First-principles data

Crystal & Symmetry & Case & Theory & Result & observed \\
\hline
Li2TaNbSe6 & R3 & - & HSE06 & density ρ 5.718 g/cm^3; average distance from each atom to its closest neighbor 2.463 Å; cell length a 6.588 Å; unit-cell edge length c 17.65 Å; avg. distance from Ta to its 6 NNs 2.582 Å; avg. distance from Nb to its 6 NNs 2.592 Å & - \\
Cu₂MgO₆W & No. 146 & - & GGA-PBEsol & density ρ 6.793 g/cm^3; average distance from each atom to its closest neighbor 1.898 Å; cell length a 5.113 Å; unit-cell edge length c 13.97 Å; mean first-shell distance at the Cu site 1.988 Å & - \\
As₄CuSiSnZn & No. 82 & - & r²SCAN & density ρ 5.285 g/cm^3; average distance from each atom to its closest neighbor 2.409 Å; cell length a 5.573 Å; unit-cell edge length c 11.64 Å; avg. distance from Zn to its 4 NNs 2.456 Å; avg. distance from Cu to its 4 NNs 2.364 Å & - \\
Ba₃MgSe₄ & No. 221 & - & r²SCAN & density ρ 4.639 g/cm^3; average distance from each atom to its closest neighbor 3.229 Å; cell length a 6.457 Å; avg. distance from Mg to its 6 NNs 3.229 Å; avg. distance from Ba to its 6 NNs 3.229 Å & - \\
Zr3SSe5 & P3m1 & - & r2SCAN+D3(BJ) & density ρ 5.155 g/cm^3; average distance from each atom to its closest neighbor 2.661 Å; cell length a 3.768 Å; unit-cell edge length c 18.35 Å; average distance from the Zr site to its 6 nearest neighbors 2.668 Å & - \\
Al2S3 & R-3 & - & r²SCAN & density ρ 2.832 g/cm^3; average distance from each atom to its closest neighbor 2.380 Å; cell length a 5.995 Å; unit-cell edge length c 16.97 Å; average distance from the S site to its 4 nearest neighbors 2.413 Å & Al2S3 (wurtzite): density = 2550 kg/m³ \\
CNbRuV & No. 164 & - & r²SCAN & density ρ 8.466 g/cm^3; average distance from each atom to its closest neighbor 2.235 Å; cell length a 2.968 Å; unit-cell edge length c 13.21 Å; average distance from the Nb site to its 3 nearest neighbors 2.148 Å & - \\
S₂Si & No. 33 & - & r2SCAN+D3(BJ) & density ρ 2.393 g/cm^3; average distance from each atom to its closest neighbor 2.122 Å; cell length a 5.849 Å; unit-cell edge length b 7.612 Å; unit-cell edge length c 5.748 Å; closest interatomic contact involving silicon 2.121 Å & S2Si (orthorhombic, Ibam): density = 2.02 g/cm³ \\
FeMnRu₄Ti₂ & No. 139 & - & r²SCAN & density ρ 9.185 g/cm^3; average distance from each atom to its closest neighbor 2.618 Å; cell length a 6.013 Å; unit-cell edge length c 6.108 Å; average distance from the Ti site to its 8 nearest neighbors 2.618 Å & - \\
La₂O₆SnSr & No. 148 & - & GGA-PBEsol & density ρ 6.198 g/cm^3; average distance from each atom to its closest neighbor 2.176 Å; cell length a 6.107 Å; unit-cell edge length c 14.43 Å; average distance from the Sr site to its 6 nearest neighbors 2.451 Å & - \\
AgAuNi₈ & No. 10 & - & r²SCAN & density ρ 10.61 g/cm^3; average distance from each atom to its closest neighbor 2.462 Å; cell length a 4.508 Å; unit-cell edge length b 2.597 Å; unit-cell edge length c 10.47 Å; β (conventional cell) 98.29 degrees & - \\
FrI₄Na₃ & No. 65 & - & r²SCAN & density ρ 4.032 g/cm^3; average distance from each atom to its closest neighbor 3.327 Å; cell length a 9.952 Å; unit-cell edge length b 13.84 Å; unit-cell edge length c 4.783 Å; average distance from the Na site to its 6 nearest neighbors 3.376 Å & - \\
Nb₃S₄Ta₃ & No. 38 & - & r2SCAN+D3(BJ) & density ρ 9.149 g/cm^3; average distance from each atom to its closest neighbor 2.567 Å; cell length a 4.690 Å; unit-cell edge length b 4.690 Å; unit-cell edge length c 15.67 Å; avg. distance from Nb to its 8 NNs 2.762 Å & - \\
Co₄V₃Zn & No. 166 & - & r²SCAN & density ρ 8.007 g/cm^3; average distance from each atom to its closest neighbor 2.435 Å; cell length a 4.051 Å; unit-cell edge length c 19.87 Å; mean first-shell distance at the V site 2.603 Å & - \\
O₈Pb₆Si & No. 216 & - & HSE06 & density ρ 7.630 g/cm^3; average distance from each atom to its closest neighbor 1.995 Å; cell length a 10.68 Å; average distance from the Pb site to its 2 nearest neighbors 2.166 Å & - \\
N₃ScW & No. 161 & - & r²SCAN & density ρ 7.781 g/cm^3; average distance from each atom to its closest neighbor 1.933 Å; cell length a 5.318 Å; unit-cell edge length c 14.16 Å; average distance from the Sc site to its 6 nearest neighbors 2.227 Å & - \\
chalcopyrite CuAlSe2 & I-42d & - & r²SCAN & density ρ 4.773 g/cm^3; average distance from each atom to its closest neighbor 2.408 Å; cell length a 5.595 Å; unit-cell edge length c 11.05 Å; average distance from the Al site to its 4 nearest neighbors 2.404 Å & density = 4.7 g/cm³ (chalcopyrite), a = 5.6 Å (chalcopyrite, 300 K) \\
AgAlTe₄Zn₂ & No. 121 & - & r²SCAN & density ρ 5.435 g/cm^3; average distance from each atom to its closest neighbor 2.656 Å; cell length a 6.231 Å; unit-cell edge length c 12.21 Å; average distance from the Ag site to its 4 nearest neighbors 2.772 Å & - \\
CdSeTe₂Zn₂ & No. 119 & - & r²SCAN & density ρ 5.591 g/cm^3; average distance from each atom to its closest neighbor 2.606 Å; cell length a 4.318 Å; unit-cell edge length c 18.40 Å; average distance from the Zn site to its 4 nearest neighbors 2.578 Å & - \\
Y4HfZrP6 & Cmmm & - & r²SCAN & density ρ 5.328 g/cm^3; average distance from each atom to its closest neighbor 2.708 Å; cell length a 5.531 Å; unit-cell edge length b 16.53 Å; unit-cell edge length c 5.530 Å; avg. distance from Zr to its 6 NNs 2.736 Å & - \\
BeZn3S4 & Amm2 & - & r²SCAN & density ρ 3.794 g/cm^3; average distance from each atom to its closest neighbor 2.225 Å; cell length a 3.718 Å; unit-cell edge length b 7.440 Å; unit-cell edge length c 10.55 Å; average distance from the Be site to its 4 nearest neighbors 2.178 Å & - \\
NiPd₂V & No. 123 & - & r²SCAN & density ρ 10.07 g/cm^3; average distance from each atom to its closest neighbor 2.647 Å; cell length a 2.678 Å; unit-cell edge length c 7.419 Å; average distance from the Ni site to its 12 nearest neighbors 2.654 Å & - \\
Mg4S3Te & Cm & - & r²SCAN & density ρ 2.649 g/cm^3; average distance from each atom to its closest neighbor 2.495 Å; cell length a 15.18 Å; unit-cell edge length b 4.170 Å; unit-cell edge length c 7.186 Å; β (conventional cell) 117.8 degrees & - \\
GaLaPdSn & No. 160 & - & r²SCAN & density ρ 7.667 g/cm^3; average distance from each atom to its closest neighbor 2.785 Å; cell length a 4.413 Å; unit-cell edge length c 16.71 Å; average distance from the Sn site to its 6 nearest neighbors 2.859 Å & - \\
Al₂Pt₂RhRu & No. 115 & - & r²SCAN & density ρ 10.66 g/cm^3; average distance from each atom to its closest neighbor 2.532 Å; cell length a 3.904 Å; unit-cell edge length c 6.623 Å; average distance from the Rh site to its 4 nearest neighbors 2.652 Å & - \\
fluorite-type H₂La & No. 225 & +3% isotropic strain within the (110) plane & r²SCAN & density ρ 4.927 g/cm^3; average distance from each atom to its closest neighbor 2.474 Å; minimum distance from La to its nearest neighbors 2.474 Å; maximum first-shell bond length around lanthanum 2.508 Å; strain perpendicular to the (110) plane -1.569 % & unstrained H2La (fcc, Fm-3m): density = 5.14 g/cm³ \\
ScTi₅ & No. 189 & - & r²SCAN & density ρ 4.303 g/cm^3; average distance from each atom to its closest neighbor 2.899 Å; cell length a 5.205 Å; unit-cell edge length c 4.677 Å; average distance from the Ti site to its 12 nearest neighbors 2.954 Å & - \\
GeSi & No. 45 & - & r²SCAN & density ρ 4.268 g/cm^3; average distance from each atom to its closest neighbor 2.368 Å; cell length a 6.789 Å; unit-cell edge length b 6.797 Å; unit-cell edge length c 6.794 Å; avg. distance from Si to its 4 NNs 2.414 Å & - \\
MgSe₅Sn₄ & No. 12 & - & HSE06 & density ρ 5.657 g/cm^3; average distance from each atom to its closest neighbor 2.848 Å; cell length a 13.96 Å; unit-cell edge length b 4.189 Å; unit-cell edge length c 10.32 Å; β (conventional cell) 119.6 degrees & - \\
Cd₂SeTe & No. 156 & - & r²SCAN & density ρ 5.598 g/cm^3; average distance from each atom to its closest neighbor 2.705 Å; cell length a 4.487 Å; unit-cell edge length c 7.341 Å; average distance from the Cd site to its 4 nearest neighbors 2.752 Å & - \\
Zn2Si2AsP3 & C2 & - & r²SCAN & density ρ 3.774 g/cm^3; average distance from each atom to its closest neighbor 2.295 Å; cell length a 11.87 Å; unit-cell edge length b 5.424 Å; unit-cell edge length c 5.442 Å; β (conventional cell) 117.0 degrees & - \\
CaIrZr & No. 129 & - & r²SCAN & density ρ 7.249 g/cm^3; average distance from each atom to its closest neighbor 2.801 Å; cell length a 4.591 Å; unit-cell edge length c 7.032 Å; average distance from the Zr site to its 4 nearest neighbors 2.664 Å & - \\